When the point defect Sn$_{\mathrm{Si}}$ in ε-FeSi-type NiSi (sublattice concentration 1/16) is calculated with GGA-PBEsol, the energy of substitution is 1.56 eV.
We ran HSE06 hybrid DFT on the point defect S$_{\mathrm{Se}}$ in MgIn$_{2}$Se$_{4}$ (space group I$\bar{4}$2m) (with 12.5% sulfur) and found that its length of lattice vector a is 5.793 Å, its unit-cell edge length c is 11.89 Å, its average distance from the dopant site to its 3 nearest neighbors is 2.484 Å and its change in average atomic volume is -1.395 %.
When the point defect Hf$_{\mathrm{Zr}}$ (13-fold site) in Zr$_{6}$ZnN (space group P$\bar{1}$) (sublattice concentration 1/18) is calculated with GGA-PBEsol, the electronic DOS in a window of about ±0.4 eV centered on the Fermi energy is 0.854 states/eV per atom.
We ran GGA-PBEsol on Hf$_{4}$MnFe$_{3}$ (space group P4/mmm) and found that its C$_{13}$ is 97.54 GPa, its C$_{33}$ is 356.2 GPa, its C$_{44}$ is 66.29 GPa, its maximum local spin moment is 0.373 μ_B, its Poisson's ratio from the Hill-averaged bulk and shear moduli is 0.298 and its isotropic aggregate V$_{P}$ is 4.789 km/s.
When the (010) facet of Co$_{2}$Pd$_{2}$Ni$_{3}$ (space group Imm2) (8.8 Å thin film) is calculated with r2SCAN meta-GGA, the net spin moment is 1.02 μB per atom.
We ran HSE06 hybrid DFT on the (11-20) surface of HfPd4Al3 (space group R-3m) (11.0 Å film) and found that its calculated energy gap is 0.00 eV.
We ran SevenNet-0+D3(BJ) (machine-learned potential) on the point defect Ge$_{\mathrm{Zn}}$ in ZnTe (space group P6$_{4}$22) (sublattice concentration 1/12) (remark: doubtful) and found that its energy of substitution is 0.44 eV.
We ran r2SCAN meta-GGA on Fe substituting for Ir in IrPtTe6 (space group R-3) (1 in 4) and found that its length of lattice vector a is 6.600 Å, its unit-cell edge length c is 16.18 Å, its average distance from the dopant site to its 6 nearest neighbors is 2.558 Å and its change in average atomic volume is -0.840 %.